DFT results

formula; case; functional; remark; result
amorphous carbon-doped silicon oxide (SiCOH) with a methyl/Si molar ratio of unity (represented by Si22C22O33H66); one Ne atom, at the migration bottleneck of one glass model, centred 1.44 Å from the nearest atom before gas insertion, tightest contact 2.37 Å from guest Ne to host H; r²SCAN+rVV10; "not checked against measurements; the glass is a bond-switching model"; "barrier to permeation (highest point of the easiest path through the glass, relative to the free gas) 0.17 eV; barrier to diffusion (highest point of the easiest path through the glass, relative to the lowest site) 0.30 eV; zero-point correction to the barrier to permeation 0.02 eV"
porous OSG low-k dielectric (SiCOH) with Si:CH3 = 3:2 (represented by Si27C18O45H54); one Ne atom, at the migration bottleneck of one glass model, centred 2.93 Å from the nearest atom before gas insertion, tightest contact 2.93 Å from guest Ne to host H; r²SCAN+rVV10; "not checked against measurements; the glass is a bond-switching model; what the saddle joins is unconfirmed; a lower path may be missing"; "barrier to permeation (highest point of the easiest path through the glass, relative to the free gas) -0.04 eV; barrier to diffusion (highest point of the easiest path through the glass, relative to the lowest site) 0.09 eV; zero-point correction to the barrier to permeation 0.00 eV"
compacted SiO2 glass; one H2 molecule; PBE0-D3(BJ) on r²SCAN+rVV10 geometries; "not checked against measurements; the glass is a bond-switching model"; "barrier to permeation (highest point of the easiest path through the glass, relative to the free gas, median over 5 cells) 0.68 eV; barrier to diffusion (highest point of the easiest path through the glass, relative to the lowest site, median over 5 cells) 0.79 eV"
amorphous SiOCN network in which 11% of the atoms are hydrogen (simulation cell Si40O40N18C10H14); one H2O molecule; rev-vdW-DF2 on r²SCAN+rVV10 geometries; "not checked against measurements; the glass is a bond-switching model; for the intact gas, which may also react with the glass; in some cells the top is approximate, as no saddle converged"; "barrier to permeation (highest point of the easiest path through the glass, relative to the free gas, median over 5 cells) 0.19 eV; barrier to diffusion (highest point of the easiest path through the glass, relative to the lowest site, median over 5 cells) 0.92 eV"
non-crystalline Si4O5N2; one N2 molecule, at one cell's bottleneck, in a ring of 6 Si, 3 N and 3 O atoms, centred 2.06 Å from the nearest atom of the undisturbed glass, closest contact N to N 2.38 Å; r²SCAN+rVV10; "not checked against measurements; a learned potential made the glass"; "barrier to permeation (highest point of the easiest path through the glass, relative to the free gas) 2.65 eV; barrier to diffusion (highest point of the easiest path through the glass, relative to the lowest site) 2.76 eV; zero-point correction to the barrier to permeation 0.08 eV"
organosilicate glass (SiCOH) with CH3/Si = 1/3 (Si30C10O55H30 model); one Ne atom, diffusion bottleneck in one simulation cell, ring of 11 Si + 11 O, center 1.74 Å from the nearest unperturbed host atom, closest contact d(Ne–H) = 2.16 Å; r²SCAN+rVV10; "not checked against measurements; the glass is a bond-switching model"; "barrier to permeation (highest point of the easiest path through the glass, relative to the free gas) 0.28 eV; barrier to diffusion (highest point of the easiest path through the glass, relative to the lowest site) 0.41 eV; zero-point correction to the barrier to permeation 0.02 eV"
non-crystalline Si3N4; one Ne atom, at the bottleneck of one cell, in a ring of 5 Si and 5 N atoms, centered 1.28 Å from the nearest atom of the unperturbed glass, shortest contact Ne–Si 2.08 Å; r²SCAN+rVV10; "not checked against measurements; a learned potential made the glass; bonds of the glass change"; "barrier to permeation (highest point of the easiest path through the glass, relative to the free gas) 4.47 eV; barrier to diffusion (highest point of the easiest path through the glass, relative to the lowest site) 4.40 eV; zero-point correction to the barrier to permeation 0.05 eV"
BPSG (Si28B6P4O75 model, Si:B:P = 14:3:2); one Kr atom; r²SCAN+rVV10; "not checked against measurements; the glass is a bond-switching model; in some cells counted from a lower form of the glass"; "barrier to permeation (highest point of the easiest path through the glass, relative to the free gas, median over 5 cells) 1.53 eV; barrier to permeation with zero-point energy (highest point of the easiest path through the glass, relative to the free gas, median over 5 cells) 1.55 eV; barrier to diffusion (highest point of the easiest path through the glass, relative to the lowest site, median over 5 cells) 1.69 eV; barrier to diffusion with zero-point energy (highest point of the easiest path through the glass, relative to the lowest site, median over 5 cells) 1.69 eV"
sp²-bonded a-BN; one H2 molecule, at the migration bottleneck of one glass model, centred 1.6 Å from the nearest atom before gas insertion, tightest contact 1.50 Å from guest H to host N; rev-vdW-DF2 on r²SCAN+rVV10 geometries; "not checked against measurements; the glass is a bond-switching model; for the intact gas, which may also react with the glass; the gas reacts beyond the saddle"; "barrier to permeation (highest point of the easiest path through the glass, relative to the free gas) 2.20 eV; barrier to diffusion (highest point of the easiest path through the glass, relative to the lowest site) 2.38 eV"
amorphous SiC:H dielectric whose H atomic fraction is 42% (represented by Si40C44H60); one He atom, at the migration bottleneck of one glass model, centred 1.22 Å from the nearest atom before gas insertion, tightest contact 2.04 Å from guest He to host H; PBE0-D3(BJ) on r²SCAN+rVV10 geometries; "not checked against measurements; the glass is a bond-switching model"; "barrier to permeation (highest point of the easiest path through the glass, relative to the free gas) 0.24 eV; barrier to diffusion (highest point of the easiest path through the glass, relative to the lowest site) 0.28 eV"
CH2-bridged OSG (SiCOH) with CH2 at 25% of the bridging sites (modeled as Si32C16O48H32); one NO molecule, at the migration bottleneck of one glass model, centred 1.82 Å from the nearest atom before gas insertion, tightest contact 2.21 Å from guest O to host H; r²SCAN+rVV10; "not checked against measurements; the glass is a bond-switching model; the search can miss sites where the gas takes an electron or reacts"; "barrier to permeation (highest point of the easiest path through the glass, relative to the free gas) 0.04 eV; barrier to diffusion (highest point of the easiest path through the glass, relative to the lowest site) 0.32 eV; zero-point correction to the barrier to permeation 0.03 eV"
F-doped silicon oxide (SiOF) with 7 at.% F (amorphous Si36F8O68 model); one HCl molecule; r²SCAN+rVV10; "not checked against measurements; the glass is a bond-switching model"; "barrier to permeation (highest point of the easiest path through the glass, relative to the free gas, median over 5 cells) 0.59 eV; barrier to permeation with zero-point energy (highest point of the easiest path through the glass, relative to the free gas, median over 5 cells) 0.64 eV; barrier to diffusion (highest point of the easiest path through the glass, relative to the lowest site, median over 5 cells) 1.01 eV; barrier to diffusion with zero-point energy (highest point of the easiest path through the glass, relative to the lowest site, median over 5 cells) 1.03 eV"